DFT results

crystal & functional & remark & log10 of the thermal desorption rate constant k_des in s⁻¹ at 200 °C & log10 of the thermal desorption rate constant k_des in s⁻¹ at 300 °C & log10 of the thermal desorption rate constant k_des in s⁻¹ at 400 °C \\
\hline
Al(CH3CH(CH2)CH3)2(MeCp) adsorbed on Al-terminated D023-ZrAl3(110) & detailed balance with unit sticking on rev-vdW-DF2 & this method missed its lab check on binding energies & 5.7 & 8.1 & 9.7 \\
CH₃OH* on Al-terminated Ni₂Al₃(101̄1) & detailed balance with unit sticking on rev-vdW-DF2 & this method missed its lab check on binding energies & 6.8 & 8.3 & 9.4 \\
Al(C2H5)2Cp adsorbed on Al/Ru-terminated RuAl(110) & detailed balance with unit sticking on rev-vdW-DF2 & this method missed its lab check on binding energies; an adsorbate's ring lies on the surface, and has nearly left its metal & -13.8 & -7.7 & -3.4 \\
PH₃ adsorbed on Al/Cu-terminated η2-CuAl(001) (axes b < c < a) & detailed balance with unit sticking on r2SCAN+rVV10//rev-vdW-DF2 & the same calculation in rev-vdW-DF2 missed its lab check on binding energies & 8.0 & 9.1 & 9.9 \\